Simulation summary

With r2SCAN, we obtain for Hf4OS [P63/mmc] a density of 12.21 g/cm³, an energy above competing phases of 61 meV/atom, a cohesive energy of 6.70 eV/atom and a states at Fermi level of 0.33 per eV per atom.